DFT results

## aqueous-phase ligand substitution step [Hf(OH)6]²⁻ + H4SiO4 ⇄ [Hf(H3SiO4)(OH)5]²⁻ + H2O, ligand, in any protonation state: silicate
ωB97M-V/SMD//B3LYP-D4 with no outer waters results
remark: not checked against measurements, and ωB97M-V/SMD's mean absolute error on binding constants is 8.1 log units
log Keq at 25 °C: 8.5
standard free energy of reaction (ΔG°_r, 25 °C): -48.7 kJ mol⁻¹

## reaction [TaF2(OH)4]⁻ + HF ⇌ [TaOF3(OH)(H2O)]⁻ + H2O in aqueous solution
LC-ωPBE-D3(BJ)/SMD//B3LYP-D4 with no outer waters results
remark: not checked against measurements, and ωB97M-V/SMD's mean absolute error on binding constants is 8.1 log units
log Keq at 25 °C: 9.7

## the aqueous equilibrium [Sb(OH)4]⁻ + C2H5NO2 ⇌ [Sb(C2H4NO2)(OH)3]⁻ + H2O, ligand, in any protonation state: glycinate
ωB97M-V/SMD//B3LYP-D4 with 12 explicit outer waters results
remark: not checked against measurements, and ωB97M-V/SMD's mean absolute error on binding constants is 1.8 log units
log Keq at 25 °C: 1.3
standard free energy of reaction (ΔG°_r, 25 °C): -7.4 kJ mol⁻¹

## the aqueous equilibrium [Zr(OH)4(H2O)2] + Br⁻ + H⁺ ⇌ [ZrBr(OH)3(H2O)2] + H2O
r²SCAN-D4/SMD//B3LYP-D4 with no outer waters and a literature proton hydration energy results
remark: not checked against measurements, and ωB97M-V/SMD's mean absolute error on binding constants is 8.1 log units
log Keq at 25 °C: 7.7

## aqueous-phase ligand substitution step [SiO2(OH)2]²⁻ + C6H5NO2 ⇄ [SiO2(C6H4NO2)(OH)]²⁻ + H2O, ligand, in any protonation state: picolinate
r²SCAN-D4/SMD//B3LYP-D4 with 12 explicit outer waters results
remark: not checked against measurements, and ωB97M-V/SMD's mean absolute error on binding constants is 1.8 log units
log Keq at 25 °C: -10.9

## the aqueous equilibrium [WO2(H2PO4)(OH)(H2O)2] + H3PO4 ⇌ [WO(H2PO4)2(OH)2(H2O)] + H2O, ligand, in any protonation state: phosphate
PBE0-D3(BJ)/SMD//B3LYP-D4 with 12 explicit outer waters results
remark: not checked against measurements, and ωB97M-V/SMD's mean absolute error on binding constants is 1.8 log units
log Keq at 25 °C: 1.3

## reaction of [NbO(OH)3(H2O)2] with C2H4O2 in water to give [NbO(C2H3O2)(OH)2(H2O)] and 2 H2O, ligand, in any protonation state: acetate
r²SCAN-D4/SMD//B3LYP-D4 with no outer waters results
remark: not checked against measurements, and ωB97M-V/SMD's mean absolute error on binding constants is 8.1 log units
log Keq at 25 °C: 2.9

## reaction [VOF3(OH)(H2O)]⁻ + HF ⇌ [VOF4(H2O)]⁻ + H2O in aqueous solution
ωB97M-V/C-PCM//B3LYP-D4 with no outer waters results
remark: not checked against measurements, and ωB97M-V/SMD's mean absolute error on binding constants is 8.1 log units
log Keq at 25 °C: 6.8

## reaction of [TaO(OH)3(H2O)2] with C5H8O2 in water to give [Ta(C5H7O2)(OH)4] and 2 H2O, ligand, in any protonation state: acetylacetonate
PBE0-D3(BJ)/SMD//B3LYP-D4 with 12 explicit outer waters results
remark: not checked against measurements, and ωB97M-V/SMD's mean absolute error on binding constants is 1.8 log units
log Keq at 25 °C: 6.9

## the aqueous equilibrium [VO2Cl(OH)]⁻ + Cl⁻ + H⁺ ⇌ [VO2Cl2]⁻ + H2O
ωB97M-V/SMD//B3LYP-D4 with no outer waters and a literature proton hydration energy results
remark: not checked against measurements, and ωB97M-V/SMD's mean absolute error on binding constants is 8.1 log units
log Keq at 25 °C: 4.5
standard free energy of reaction (ΔG°_r, 25 °C): -25.7 kJ mol⁻¹

## aqueous-phase ligand exchange between [Zr(OH)4(H2O)2] and C2H2O4 yielding [Zr(C2O4)(OH)2(H2O)3] + H2O, ligand, in any protonation state: oxalate
PBE0-D3(BJ)/SMD//B3LYP-D4 with 12 explicit outer waters results
remark: not checked against measurements, and ωB97M-V/SMD's mean absolute error on binding constants is 1.8 log units
log Keq at 25 °C: 14.1

## reaction [TeO(HO2)2(OH)3]⁻ + H2O2 ⇌ [TeO(HO2)3(OH)2]⁻ + H2O in aqueous solution, ligand, in any protonation state: peroxide
PBE0-D3(BJ)/SMD//B3LYP-D4 with 12 explicit outer waters results
remark: not checked against measurements, and ωB97M-V/SMD's mean absolute error on binding constants is 1.8 log units
log Keq at 25 °C: -4.5